[r²SCAN+rVV10] monoclinic (P21/c) ZrO2 with Y on 6.25% of the cation sites, Si on 3.12% of the cation sites and compensating vacancies on 1.56% of the O sites, stress-free, one quasi-random Zr29Y2SiO63 cell: average Bader charge of Y = 2.24 e, average Bader charge of Zr = 2.68 e, average Bader charge of Si = 3.30 e, average Bader charge of O = -1.36 e
[r²SCAN+rVV10] Hf0.5Zr0.5O2 in the tetragonal P42/nmc structure with Y replacing 6.25% of the cations and F replacing 3.12% of the anions, 0 GPa, Hf15Zr15Y2O62F2 quasirandom supercell, single configuration: average Bader charge of Y = 2.27 e, average Bader charge of Hf = 2.73 e, average Bader charge of Zr = 2.70 e, average Bader charge of O = -1.36 e, average Bader charge of F = -0.81 e